Relaxed structures from a DFT study of an O vacancy near the interface of SiO2 on the polar faces of 4H-SiC (model 4)

They can include metastable forms and reference structures, such as a clean host or a free molecule. Learned potentials proposed many of the starting structures, and made any amorphous part.

A reaction's end (C92H9O61Si118, net moment 1 μB), relaxed in r2SCAN:
280
Lattice="11.0972 0 0 -0.4268 11.089 0 -0.2095 -0.4619 25.8273" pbc="T T T"
C 10.244 9.215 0.536
C 8.899 4.122 0.648
C 1.665 0.4 0.714
C 9.755 1.129 0.719
C 6.725 1.92 0.695
C 0.779 3.337 0.715
C 7.191 9.969 0.662
C 3.784 2.579 0.839
C 5.934 4.717 0.815
C 2.962 5.537 0.784
C -0.024 6.286 0.754
C 8.063 7.034 0.788
C 5.084 7.738 0.832
C 2.2 8.563 0.775
C 4.197 10.669 0.75
Si 8.939 10.46 1.241
Si 6.332 0.154 1.258
Si 0.367 1.614 1.348
Si 8.465 2.374 1.302
Si 10.608 4.575 1.341
Si 1.696 6.791 1.311
Si 9.788 7.526 1.301
Si 0.823 9.752 1.312
Si 3.365 0.846 1.386
Si 2.494 3.821 1.365
Si 7.642 5.307 1.374
Si 4.659 6.009 1.37
Si 6.787 8.243 1.374
Si 5.46 3.059 1.525
Si 3.857 8.974 1.524
C 6.364 0.131 3.201
C 0.377 1.603 3.24
C 8.484 2.352 3.218
C 10.616 4.563 3.24
C 1.675 6.794 3.228
C 9.78 7.529 3.216
C 0.809 9.73 3.22
C 8.926 10.463 3.176
C 3.368 0.85 3.276
C 2.503 3.817 3.265
C 7.637 5.297 3.267
C 4.668 6.021 3.273
C 6.79 8.261 3.264
C 5.489 3.062 3.359
C 3.823 8.99 3.358
Si 9.763 1.105 3.844
Si 7.217 9.989 3.849
Si 1.655 0.366 3.876
Si 6.793 1.835 3.892
Si 3.77 2.578 3.922
Si 0.795 3.329 3.878
Si 8.916 4.066 3.879
Si 5.936 4.801 3.918
Si 2.944 5.546 3.875
Si -0.04 6.296 3.854
Si 8.076 7.029 3.874
Si 5.098 7.747 3.92
Si 2.088 8.503 3.892
Si 10.197 9.243 3.852
Si 4.242 10.73 3.904
C 9.762 1.104 5.749
C 1.655 0.367 5.768
C 6.79 1.84 5.782
C 3.782 2.582 5.798
C 0.796 3.323 5.767
C 8.915 4.059 5.769
C 5.933 4.8 5.794
C 2.938 5.547 5.765
C -0.047 6.287 5.752
C 8.067 7.023 5.766
C 5.083 7.757 5.795
C 2.081 8.506 5.777
C 10.194 9.246 5.751
C 7.213 9.988 5.752
C 4.232 10.728 5.788
Si 8.065 0.612 6.412
Si 5.08 1.358 6.422
Si 2.072 2.094 6.413
Si 10.19 2.825 6.406
Si 7.214 3.566 6.418
Si 4.215 4.313 6.407
Si 1.228 5.05 6.39
Si 9.345 5.786 6.394
Si 6.358 6.525 6.412
Si 3.364 7.27 6.406
Si 0.373 8.012 6.399
Si 8.488 8.754 6.393
Si 5.511 9.491 6.412
Si 2.515 10.231 6.408
Si 10.616 10.969 6.396
C -0.054 -0.115 8.296
C 8.059 0.614 8.314
C 5.079 1.357 8.315
C 2.073 2.096 8.307
C 10.187 2.822 8.313
C 7.211 3.567 8.317
C 4.211 4.309 8.293
C 1.226 5.045 8.279
C 9.338 5.784 8.29
C 6.342 6.522 8.292
C 3.359 7.268 8.299
C 0.37 8.012 8.299
C 8.483 8.752 8.293
C 5.506 9.491 8.312
C 2.515 10.23 8.305
Si 1.657 0.372 8.931
Si 3.787 2.584 8.917
Si 0.793 3.332 8.937
Si 8.92 4.062 8.944
Si 5.916 4.796 8.921
Si 2.928 5.537 8.913
Si -0.048 6.272 8.907
Si 8.044 7.017 8.896
Si 5.07 7.761 8.921
Si 2.083 8.502 8.926
Si 10.188 9.257 8.92
Si 7.213 9.983 8.948
Si 4.223 10.722 8.944
Si 9.758 1.098 8.956
Si 6.783 1.846 8.954
C 1.659 0.374 10.818
C 3.785 2.576 10.79
C 0.788 3.337 10.837
C 8.921 4.066 10.849
C 5.901 4.788 10.804
C 2.921 5.526 10.794
C -0.045 6.273 10.785
C 8.028 7.011 10.76
C 5.068 7.761 10.805
C 2.089 8.5 10.815
C 10.191 9.259 10.808
C 4.223 10.723 10.841
C 9.749 1.092 10.867
C 6.781 1.849 10.854
C 7.21 9.984 10.854
Si 9.748 7.507 11.326
Si 0.367 1.602 11.447
Si 2.517 3.788 11.442
Si 7.605 5.286 11.42
Si 4.62 6.034 11.412
Si 1.656 6.769 11.431
Si 6.777 8.255 11.439
Si 0.813 9.735 11.446
Si 6.356 0.126 11.5
Si 3.369 0.878 11.463
Si 8.485 2.348 11.506
Si 5.465 3.062 11.459
Si 10.621 4.584 11.512
Si 3.8 8.992 11.459
Si 8.909 10.447 11.54
C 9.712 7.495 13.122
C 0.351 1.603 13.307
C 2.624 3.67 13.342
C 7.555 5.265 13.299
C 4.591 6.04 13.285
C 1.679 6.747 13.32
C 6.783 8.248 13.335
C 0.857 9.748 13.341
C 6.359 0.134 13.409
C 3.404 1.023 13.387
C 8.466 2.358 13.43
C 5.307 3.016 13.377
C 3.832 9.009 13.363
C 10.641 4.613 13.517
C 8.908 10.414 13.573
C 3.774 2.577 13.81
Si 8.074 7.002 13.821
Si 1.669 0.414 13.935
Si 5.804 4.778 13.903
Si 2.924 5.463 13.919
Si 5.103 7.72 13.929
Si 9.776 1.106 14.033
Si 6.732 1.87 14.024
Si 0.851 3.29 13.992
Si 8.852 4.111 14.034
Si -0.067 6.487 13.972
Si 2.129 8.483 13.963
Si 10.277 9.071 13.976
Si 4.212 10.756 13.997
Si 7.122 9.939 14.116
H 3.762 2.598 14.903
C -0.249 7.858 15.324
O 8.324 6.953 15.444
H 2.204 8.468 15.443
O 5.638 4.912 15.532
O 2.825 5.378 15.545
O 1.502 0.485 15.58
O 0.856 3.048 15.64
O 5.32 7.528 15.568
O 4.213 10.597 15.644
O 10.044 1.215 15.667
O 6.904 1.937 15.652
O 8.572 4.338 15.657
O 6.726 9.865 15.746
Si 0.451 1.567 16.216
H -0.038 7.986 16.374
Si 8.396 5.727 16.508
Si 5.569 6.213 16.515
Si 5.384 10.159 16.712
Si 2.856 5.512 17.149
Si 6.688 1.869 17.245
O 6.989 6.013 17.328
O 9.719 5.72 17.425
O 1.382 6.123 17.495
O 4.263 6.303 17.482
O 6.183 0.383 17.592
O 5.494 2.899 17.585
O 0.539 1.5 17.804
O 3.157 4.146 17.966
O 7.996 2.031 18.204
Si -0.074 6.179 18.242
Si 4.443 3.446 18.681
O -0.441 7.709 18.653
Si 4.624 9.631 19.045
O 10.487 10.365 19.112
Si 0.226 0.855 19.248
O 3.972 -0.281 19.429
O 3.741 2.272 19.49
O 0.064 5.171 19.522
Si -0.032 8.941 19.619
O 1.573 8.967 19.641
O 5.375 4.318 19.705
Si 8.462 1.937 19.772
O 4.028 8.301 19.811
O 10.08 1.72 19.852
O 5.996 9.837 19.866
O 1.594 0.889 20.122
O 2.293 6.413 20.114
Si 3.22 0.933 20.18
O 7.901 3.344 20.397
Si 2.586 7.984 20.434
O 7.851 0.714 20.66
Si 1.128 5.427 20.698
Si 6.433 3.885 20.871
O 8.28 9.267 20.915
Si 7.027 10.272 20.999
O -0.475 8.559 21.134
O 1.833 4.141 21.391
O 5.781 2.616 21.622
O 3.665 1.046 21.75
O 8.624 6.761 21.741
Si 9.184 8.281 21.806
O 6.579 5.148 21.867
O 0.453 6.215 21.941
O 2.273 8.191 22.039
Si 4.555 2.139 22.535
O 6.497 10.011 22.518
Si 7.527 6.106 22.749
Si 2.438 4.382 22.898
Si 1.459 7.069 22.917
O 3.741 3.463 22.998
O 2.649 5.97 23.246
O 6.663 7.367 23.383
O 9.199 8.594 23.411
Si 6.25 8.935 23.713
O 5.207 1.526 23.898
O 8.27 5.166 23.887
O 7.652 2.548 24.05
O 4.648 9.009 23.961
O 2.988 -0.358 24.143
O 1.093 1.482 24.116
O 10.122 3.203 24.101
O 1.422 4.011 24.076
O 0.405 7.548 24.06
O -0.027 10.129 24.078
Si 10.418 8.712 24.485
Si 8.665 3.718 24.58
Si 1.504 0.031 24.685
Si 0.494 2.869 24.695
Si 6.273 2.274 24.866
Si 3.487 9.623 24.888
O 7.038 9.495 25.025
O 5.746 3.836 25.224
O 2.478 8.329 25.218
H 9.554 0.686 25.446
H 2.786 5.084 25.52
H -0.226 5.811 25.484
H 7.813 6.569 25.525
H 3.637 2.13 25.573
H 4.808 7.281 25.567

A reaction's end (C92H9O61Si118, net moment 1 μB), relaxed in r2SCAN:
280
Lattice="11.0972 0 0 -0.4268 11.089 0 -0.2095 -0.4619 25.8273" pbc="T T T"
C 8.876 4.118 0.649
C 10.17 9.216 0.587
C 1.624 0.381 0.717
C 9.722 1.117 0.725
C 6.703 1.912 0.687
C 0.75 3.321 0.718
C 7.15 9.956 0.675
C 4.156 10.656 0.735
C 3.757 2.566 0.831
C 5.919 4.713 0.827
C 2.934 5.526 0.79
C -0.06 6.266 0.789
C 8.032 7.023 0.795
C 5.052 7.729 0.824
C 2.153 8.554 0.777
Si 6.295 0.143 1.248
Si 8.442 2.368 1.302
Si 1.665 6.778 1.318
Si 9.752 7.511 1.327
Si 0.779 9.74 1.323
Si 8.891 10.458 1.271
Si 3.331 0.832 1.375
Si 0.338 1.6 1.35
Si 2.469 3.808 1.36
Si 10.584 4.557 1.356
Si 7.622 5.299 1.388
Si 4.635 5.999 1.368
Si 6.755 8.231 1.38
Si 5.435 3.049 1.517
Si 3.823 8.963 1.513
C 6.344 0.12 3.19
C 0.36 1.59 3.239
C 8.468 2.343 3.214
C 10.601 4.546 3.247
C 1.66 6.781 3.229
C 9.761 7.516 3.229
C 0.788 9.718 3.224
C 8.903 10.456 3.19
C 3.35 0.838 3.265
C 2.489 3.803 3.259
C 7.627 5.287 3.273
C 4.655 6.009 3.267
C 6.773 8.248 3.265
C 3.806 8.977 3.347
C 5.475 3.051 3.35
Si 9.748 1.098 3.845
Si 7.197 9.978 3.848
Si 1.64 0.355 3.869
Si 6.778 1.824 3.884
Si 3.758 2.564 3.912
Si 0.783 3.315 3.875
Si 8.905 4.053 3.88
Si 5.926 4.79 3.913
Si 2.933 5.532 3.868
Si -0.054 6.281 3.854
Si 8.06 7.017 3.879
Si 5.084 7.735 3.914
Si 2.073 8.49 3.886
Si 10.179 9.232 3.855
Si 4.226 10.718 3.892
C 9.759 1.096 5.744
C -0.05 6.273 5.745
C 10.19 9.235 5.746
C 7.207 9.976 5.747
C 1.653 0.357 5.756
C 6.787 1.828 5.772
C 3.783 2.568 5.784
C 0.795 3.311 5.758
C 8.914 4.046 5.765
C 5.934 4.789 5.786
C 2.939 5.532 5.754
C 8.062 7.011 5.764
C 5.082 7.745 5.785
C 2.08 8.493 5.765
C 4.23 10.715 5.773
Si 8.064 0.601 6.402
Si 5.08 1.342 6.412
Si 2.076 2.085 6.398
Si 10.191 2.816 6.399
Si 7.215 3.554 6.41
Si 4.22 4.297 6.393
Si 1.23 5.037 6.377
Si 9.343 5.773 6.386
Si 6.357 6.514 6.409
Si 3.367 7.256 6.391
Si 0.373 7.999 6.384
Si 8.485 8.741 6.383
Si 5.508 9.478 6.403
Si 2.517 10.22 6.39
Si 10.616 10.959 6.383
C -0.042 -0.124 8.277
C 8.072 0.603 8.299
C 5.091 1.338 8.306
C 2.09 2.094 8.283
C 10.202 2.815 8.302
C 7.226 3.555 8.306
C 4.234 4.291 8.273
C 1.241 5.035 8.262
C 9.347 5.769 8.277
C 6.355 6.512 8.291
C 3.375 7.253 8.277
C 0.382 7.998 8.275
C 8.492 8.738 8.275
C 5.516 9.477 8.301
C 2.526 10.22 8.28
Si 1.674 0.372 8.894
Si 9.773 1.091 8.936
Si 6.798 1.834 8.939
Si 3.805 2.572 8.902
Si 0.812 3.325 8.919
Si 8.935 4.05 8.938
Si 5.936 4.781 8.912
Si 2.953 5.517 8.882
Si -0.038 6.26 8.884
Si 8.063 7.004 8.889
Si 5.079 7.752 8.915
Si 2.1 8.49 8.889
Si 10.201 9.241 8.889
Si 7.228 9.97 8.928
Si 4.231 10.7 8.934
C 2.965 5.503 10.749
C 1.69 0.384 10.765
C 9.777 1.09 10.841
C 6.806 1.837 10.834
C 3.817 2.565 10.775
C 0.819 3.332 10.817
C 8.947 4.053 10.847
C 5.938 4.773 10.796
C -0.026 6.258 10.756
C 8.066 6.999 10.756
C 5.085 7.752 10.806
C 2.109 8.485 10.765
C 10.219 9.244 10.763
C 7.241 9.971 10.825
C 4.238 10.693 10.838
Si 1.692 6.74 11.348
Si 9.79 7.502 11.325
Si 3.397 0.867 11.44
Si 0.398 1.599 11.416
Si 5.498 3.048 11.45
Si 2.551 3.778 11.421
Si 7.639 5.276 11.423
Si 4.656 6.014 11.394
Si 6.808 8.239 11.413
Si 0.843 9.746 11.357
Si 6.381 0.111 11.462
Si 8.508 2.333 11.499
Si 10.654 4.572 11.498
Si 3.79 8.962 11.472
Si 8.957 10.441 11.491
C 9.791 7.498 13.143
C 1.732 6.688 13.185
C 0.896 9.793 13.2
C 6.396 0.107 13.346
C 0.394 1.605 13.275
C 2.67 3.662 13.329
C 7.605 5.262 13.312
C 4.645 6.016 13.266
C 6.829 8.233 13.296
C 3.447 1.011 13.367
C 8.492 2.343 13.437
C 5.349 2.998 13.371
C 3.778 8.954 13.442
C 10.687 4.596 13.507
C 8.992 10.414 13.479
C 3.817 2.564 13.795
Si 8.142 7.006 13.823
Si 1.711 0.41 13.881
Si 5.85 4.757 13.909
Si 2.97 5.464 13.864
Si 0.042 6.468 13.936
Si 5.141 7.697 13.91
Si 1.946 8.414 13.925
Si 10.396 9.096 13.924
Si 9.823 1.095 13.998
Si 6.754 1.831 14.026
Si 0.898 3.276 13.975
Si 8.902 4.1 14.037
Si 7.233 9.942 13.971
Si 4.252 10.723 13.967
H 3.8 2.579 14.888
C 0.423 8.005 15.149
O 8.477 6.969 15.437
O 1.538 0.439 15.532
O 5.667 4.871 15.547
O 2.836 5.499 15.493
O 5.453 7.488 15.526
O 10.091 1.179 15.634
O 0.909 3.008 15.621
O 7.022 9.931 15.599
O 4.395 10.579 15.598
O 6.859 1.848 15.668
O 8.657 4.341 15.665
Si 0.497 1.524 16.189
H 0.418 8.069 16.23
Si 8.508 5.742 16.501
Si 5.654 6.195 16.508
Si 5.655 10.019 16.516
Si 2.936 5.537 17.098
Si 6.621 1.667 17.257
O 7.085 6.007 17.299
O 9.831 5.765 17.423
O 4.339 6.319 17.464
O 6.293 0.124 17.596
O 5.333 2.56 17.632
O 1.499 6.128 17.566
O 0.579 1.45 17.783
O 3.23 4.121 17.803
O 7.893 1.984 18.219
Si 0.028 6.24 18.254
H 4.149 9.209 18.297
Si 4.395 3.377 18.648
O -0.267 7.807 18.558
O 10.462 10.391 19.145
Si 0.172 0.889 19.24
O 3.516 2.453 19.599
O 5.411 4.276 19.568
O 0.089 5.293 19.589
Si -0.025 8.982 19.639
Si 4.374 9.701 19.659
O 10.021 1.77 19.776
Si 8.406 1.941 19.766
O 3.945 -0.048 19.9
O 1.567 9.116 19.891
O 5.932 9.884 19.962
O 1.443 0.992 20.235
Si 3.037 1.171 20.41
O 7.884 3.361 20.385
O 2.201 6.604 20.391
O 7.847 0.74 20.713
O 3.936 8.565 20.747
Si 6.4 3.885 20.807
Si 1.069 5.516 20.841
Si 2.406 8.14 20.881
O 8.241 9.297 20.937
O 10.53 8.445 21.069
Si 7.004 10.31 21.065
O 5.721 2.606 21.536
O 1.858 4.239 21.461
O 8.517 6.756 21.716
O 6.5 5.137 21.825
Si 9.11 8.258 21.798
O 3.368 1.427 21.98
O 0.304 6.146 22.126
O 1.889 8.289 22.41
Si 4.537 2.349 22.588
O 6.482 10.042 22.582
Si 7.433 6.096 22.73
O 3.947 3.801 23.003
Si 2.486 4.447 22.96
Si 1.238 7.013 23.165
O 2.504 6.01 23.437
O 6.575 7.357 23.37
O 9.132 8.572 23.404
Si 6.192 8.926 23.728
O 5.186 1.634 23.893
O 8.188 5.173 23.871
O 4.587 9.016 23.956
O 2.93 -0.334 24.148
O 0.85 1.376 24.125
O 7.68 2.542 24.053
O 10.15 3.36 24.096
O 1.592 3.789 24.102
O -0.037 10.001 24.091
O 0.172 7.397 24.305
Si 8.652 3.754 24.578
Si 10.282 8.676 24.558
Si 1.424 -0.019 24.687
Si 0.466 2.834 24.698
Si 6.294 2.296 24.873
Si 3.415 9.619 24.876
O 7.003 9.447 25.043
O 5.788 3.859 25.235
O 2.382 8.335 25.205
H 9.522 0.662 25.453
H 2.763 5.079 25.529
H -0.285 5.776 25.524
H 7.791 6.553 25.531
H 3.615 2.114 25.565
H 4.783 7.269 25.559

A reaction's end (C92H9O61Si118, net moment 1 μB), relaxed in r2SCAN:
280
Lattice="11.0972 0 0 -0.4268 11.089 0 -0.2095 -0.4619 25.8273" pbc="T T T"
C 10.237 9.214 0.53
C 8.894 4.121 0.641
C 1.66 0.399 0.707
C 9.75 1.127 0.713
C 6.721 1.919 0.689
C 0.774 3.336 0.708
C -0.03 6.285 0.748
C 7.188 9.967 0.661
C 4.192 10.668 0.744
C 3.779 2.577 0.833
C 5.93 4.716 0.809
C 2.958 5.535 0.778
C 8.057 7.033 0.782
C 5.081 7.737 0.827
C 2.196 8.562 0.767
Si 8.934 10.459 1.239
Si 6.328 0.153 1.253
Si 0.362 1.612 1.341
Si 8.46 2.373 1.296
Si 10.603 4.574 1.335
Si 1.692 6.79 1.304
Si 9.783 7.525 1.295
Si 0.818 9.75 1.304
Si 3.361 0.844 1.379
Si 2.49 3.82 1.358
Si 7.637 5.305 1.368
Si 4.655 6.008 1.365
Si 6.782 8.242 1.372
Si 5.455 3.058 1.519
Si 3.853 8.972 1.518
C 6.359 0.129 3.196
C 0.372 1.601 3.233
C 8.479 2.351 3.212
C 10.61 4.562 3.232
C 1.67 6.792 3.221
C 9.774 7.527 3.21
C 0.803 9.728 3.212
C 8.921 10.462 3.172
C 3.363 0.848 3.269
C 2.498 3.815 3.258
C 7.632 5.296 3.261
C 4.663 6.019 3.267
C 6.785 8.26 3.26
C 5.485 3.061 3.353
C 3.818 8.988 3.351
Si 9.758 1.104 3.838
Si -0.046 6.294 3.847
Si 10.191 9.241 3.846
Si 7.212 9.987 3.845
Si 1.649 0.364 3.867
Si 6.788 1.834 3.888
Si 3.767 2.575 3.914
Si 0.789 3.327 3.869
Si 8.911 4.064 3.873
Si 5.933 4.8 3.914
Si 2.939 5.544 3.868
Si 8.07 7.027 3.87
Si 5.094 7.745 3.916
Si 2.083 8.5 3.884
Si 4.238 10.728 3.898
C 9.755 1.103 5.743
C -0.055 6.285 5.744
C 10.186 9.243 5.744
C 7.205 9.985 5.749
C 1.649 0.365 5.758
C 6.784 1.837 5.779
C 3.779 2.578 5.789
C 0.789 3.322 5.757
C 8.909 4.057 5.764
C 5.93 4.8 5.79
C 2.934 5.544 5.757
C 8.06 7.021 5.762
C 5.08 7.755 5.791
C 2.075 8.503 5.768
C 4.228 10.725 5.781
Si 8.059 0.609 6.408
Si 5.074 1.352 6.42
Si 2.068 2.095 6.4
Si 10.184 2.823 6.399
Si 7.208 3.563 6.415
Si 4.213 4.308 6.397
Si 1.222 5.048 6.38
Si 9.336 5.784 6.389
Si 6.352 6.524 6.414
Si 3.361 7.267 6.398
Si 0.366 8.01 6.39
Si 8.48 8.751 6.388
Si 5.504 9.488 6.411
Si 2.511 10.229 6.398
Si 10.61 10.967 6.387
C -0.061 -0.117 8.285
C 8.052 0.609 8.311
C 5.072 1.346 8.316
C 2.07 2.102 8.288
C 10.181 2.821 8.307
C 7.205 3.562 8.315
C 4.213 4.301 8.279
C 1.219 5.046 8.268
C 9.327 5.781 8.284
C 6.335 6.523 8.301
C 3.357 7.265 8.287
C 0.362 8.01 8.287
C 8.472 8.749 8.287
C 5.498 9.488 8.315
C 2.509 10.23 8.292
Si 1.653 0.38 8.905
Si 9.751 1.095 8.948
Si 3.783 2.58 8.908
Si 0.789 3.333 8.924
Si 8.914 4.059 8.942
Si 5.913 4.792 8.92
Si 2.931 5.528 8.891
Si -0.06 6.271 8.895
Si 8.04 7.017 8.904
Si 5.059 7.763 8.931
Si 2.079 8.5 8.905
Si 10.177 9.252 8.907
Si 6.776 1.839 8.953
Si 7.205 9.979 8.95
Si 4.212 10.71 8.951
C 1.656 0.391 10.778
C 3.784 2.572 10.782
C 0.785 3.339 10.823
C 8.914 4.063 10.849
C 5.902 4.785 10.805
C 2.931 5.513 10.76
C -0.059 6.27 10.771
C 8.029 7.015 10.776
C 5.051 7.765 10.829
C 2.075 8.495 10.786
C 10.177 9.256 10.79
C 9.741 1.09 10.858
C 6.772 1.839 10.854
C 7.201 9.98 10.86
C 4.206 10.703 10.862
Si 9.753 7.512 11.347
Si 0.36 1.605 11.428
Si 2.516 3.785 11.426
Si 7.604 5.287 11.427
Si 4.618 6.027 11.409
Si 1.659 6.748 11.368
Si 0.803 9.755 11.377
Si 6.341 0.115 11.508
Si 3.361 0.876 11.457
Si 8.477 2.342 11.502
Si 5.462 3.057 11.456
Si 10.619 4.582 11.505
Si 6.767 8.253 11.455
Si 3.753 8.975 11.501
Si 8.904 10.445 11.537
C 1.689 6.694 13.212
C 9.742 7.509 13.166
C 0.839 9.801 13.222
C 0.342 1.611 13.286
C 2.626 3.667 13.329
C 7.562 5.273 13.31
C 4.595 6.03 13.283
C 6.332 0.115 13.418
C 3.395 1.024 13.383
C 8.454 2.353 13.424
C 5.305 3.01 13.373
C 6.769 8.244 13.354
C 10.642 4.604 13.516
C 3.727 8.973 13.482
C 8.906 10.413 13.58
C 3.77 2.576 13.803
Si 8.091 7.011 13.841
Si 1.657 0.42 13.893
Si 5.807 4.771 13.904
Si 2.926 5.46 13.887
Si 1.893 8.423 13.95
Si 9.769 1.109 14.024
Si 6.72 1.857 14.022
Si 0.854 3.285 13.978
Si 8.853 4.106 14.031
Si -0.006 6.476 13.954
Si 5.078 7.707 13.958
Si 10.34 9.105 13.964
Si 4.176 10.743 14.032
Si 7.116 9.935 14.122
H 3.755 2.6 14.896
C 0.373 8.011 15.173
O 1.478 0.447 15.541
O 5.633 4.891 15.534
O 2.811 5.429 15.52
O 8.411 6.964 15.457
O 6.904 1.923 15.649
O 0.882 3.027 15.624
O 5.339 7.506 15.586
O 10.04 1.229 15.657
O 8.575 4.33 15.655
O 4.206 10.619 15.684
O 6.716 9.862 15.75
Si 0.456 1.55 16.196
H 0.375 8.065 16.255
Si 8.426 5.721 16.504
Si 5.582 6.187 16.523
Si 5.392 10.163 16.733
Si 2.866 5.499 17.13
Si 6.703 1.864 17.244
O 7.014 5.996 17.314
O 9.752 5.702 17.411
O 1.405 6.109 17.51
O 4.276 6.275 17.488
O 6.218 0.377 17.613
O 5.5 2.883 17.583
O 0.555 1.48 17.784
O 3.165 4.117 17.919
H 7.772 8.734 18.002
O 8.012 2.046 18.195
Si -0.057 6.185 18.235
O -0.424 7.726 18.6
Si 4.444 3.437 18.667
Si 4.619 9.638 19.058
O 10.481 10.369 19.107
Si 0.228 0.858 19.235
O 3.959 -0.276 19.417
O 3.733 2.278 19.49
O 0.055 5.195 19.531
Si -0.036 8.941 19.597
O 1.569 8.972 19.643
O 5.372 4.316 19.69
O 10.091 1.736 19.834
Si 8.472 1.947 19.765
O 4.021 8.306 19.819
O 5.971 9.861 19.903
O 1.589 0.894 20.119
O 2.288 6.419 20.127
Si 3.213 0.937 20.176
O 7.9 3.35 20.391
Si 2.579 7.991 20.443
O 7.87 0.721 20.654
Si 1.121 5.436 20.708
Si 6.428 3.885 20.86
O 8.27 9.266 20.911
Si 7.031 10.286 21.009
O -0.49 8.533 21.101
O 1.827 4.146 21.39
O 5.779 2.612 21.608
O 3.661 1.045 21.745
O 8.61 6.754 21.727
Si 9.176 8.272 21.791
O 6.564 5.146 21.861
O 0.448 6.215 21.957
O 2.263 8.198 22.047
Si 4.554 2.139 22.526
O 6.514 10.03 22.533
Si 7.516 6.104 22.74
Si 2.439 4.383 22.895
Si 1.459 7.07 22.927
O 3.742 3.466 22.988
O 2.651 5.971 23.248
O 6.657 7.371 23.372
O 9.202 8.584 23.396
Si 6.252 8.94 23.711
O 5.205 1.526 23.89
O 8.26 5.166 23.879
O 7.65 2.547 24.044
O 4.649 9.018 23.953
O 2.982 -0.359 24.137
O 1.084 1.481 24.109
O 10.12 3.21 24.093
O 1.425 4.007 24.074
O 0.404 7.548 24.07
O -0.034 10.127 24.071
Si 10.411 8.71 24.48
Si 8.66 3.72 24.573
Si 1.497 0.03 24.678
Si 0.49 2.869 24.689
Si 6.27 2.273 24.859
Si 3.485 9.624 24.881
O 7.042 9.487 25.027
O 5.742 3.835 25.218
O 2.481 8.325 25.21
H 9.547 0.683 25.44
H 2.784 5.083 25.515
H -0.232 5.81 25.478
H 7.806 6.569 25.519
H 3.633 2.128 25.566
H 4.806 7.28 25.562
